DFT results

Ni(cyclo[CCHCHCHCH]) adsorbed on Al/Ni-terminated NiAl(110) precovered with 1.8 Ni(Cp) per nm², 1.64 nm² cell by r²SCAN+rVV10//rev-vdW-DF2 (remark: the same calculation in rev-vdW-DF2 missed its lab check on clean surfaces; the clean surface's cell may differ in width) → change in adsorption energy from the clean surface (positive if weaker) -0.12 eV
aqueous cleavage of the Si-Cl bond of Si(OSiH3)2(OH)-Cl (a cluster model of SiO2 with leftover Cl) by water (helped by HF), 3 further explicit waters, etchant at 1 mol/L, associative path by LC-ωPBE-D3(BJ)/SMD//B3LYP-D4 (remark: this method missed its lab check) → Gibbs energy barrier at 25 °C (largest rise from the reactants or any minimum reached first) 52.0 kJ/mol, log10 of the Eyring rate per bond in s⁻¹ (25 °C, 1 mol/L of etchant) 3.7
wurtzite-type AlN with calcium substituted on 4.17% and zirconium on 4.17% of the cation sites, stress-free, one quasi-random Al44Ca2Zr2N48 cell by r²SCAN+rVV10 → effective coordination number of N 3.9, mean bond length of N 1.903 Å
non-crystalline Ga-Zn oxide of metal composition Ga:Zn = 1:1, Ga atom (neighbours O at 1.78, 1.86, 1.90 and 1.91 Å; nearest metal Ga at 2.76 Å; 4.15 Å from the defect) at an O vacancy (charge +1; the missing O was bonded to 1 Ga and 3 Zn; nearest metals Zn at 1.9 Å, Zn at 1.9 Å, Ga at 2.0 Å, Zn at 2.1 Å and Zn at 3.7 Å) by HSE06 on r²SCAN geometries (remark: not checked against measurements; a learned potential made the glass; this method's Ga and In couplings were 30 to 70% too small in two measured radicals; the isotropic part lacks core polarization; this form is never the stable one in HSE06) → isotropic ⁶⁹Ga hyperfine coupling 133 MHz, principal ⁶⁹Ga hyperfine value (smallest in size) 128 MHz, principal ⁶⁹Ga hyperfine value (middle in size) 128 MHz, principal ⁶⁹Ga hyperfine value (largest in size) 142 MHz
amorphous In2O3, O atom (bonded to 4 In at 2.08 to 2.54 Å), defect-free, quenched sample 3 by r²SCAN with semicore states (remark: such values missed their lab check; a learned potential made the glass) → quadrupole coupling C_Q of ¹⁷O 3.24 MHz
the gas-phase ligand exchange BCl3 + Zn(C2H5)2 → BCl2CH2CH3 + Zn(C2H5)Cl by transition-state theory with Eckart tunneling on ωB97M-V//ωB97X-D3(BJ) (remark: not checked against measurements) → log10 of the reaction probability per collision (100 °C, high-pressure limit) -7.9, log10 of the reaction probability per collision (200 °C, high-pressure limit) -7.4, log10 of the reaction probability per collision (300 °C, high-pressure limit) -7.1, log10 of the reaction probability per collision (400 °C, high-pressure limit) -6.8
orthorhombic antipolar Hf0.5Zr0.5O2 (space group No. 61, Pbca) containing barium on 6.25% of its cation sites and charge-balancing oxygen vacancies on 3.12% of its O sites, stress-free, one quasi-random Hf15Zr15Ba2O62 cell by PBEsol (remark: not checked against measurements) → shortest edge of the pseudocubic cell 5.006 Å, middle edge of the pseudocubic cell 5.121 Å, longest edge of the pseudocubic cell 5.278 Å
a-Al2O3 on a-In3GaZn2O8, O atom (bonded to 3 Al at 1.79 to 1.82 Å; 2.4 Å from the defect's centre; 5.0 Å into the amorphous Al2O3 from the interface) at an O vacancy (charge +2; 4.2 Å into the amorphous Al2O3 from the interface) in a stack by r²SCAN ΔSCF on HSE06 geometries (remark: atoms' shifts narrowly missed their lab check; one small model of the interface; includes a wider rearrangement of the stack; includes this model's interface dipole) → core-level O 1s binding-energy shift (relative to the mean line inside the amorphous In3GaZn2O8 without the defect) 2.01 eV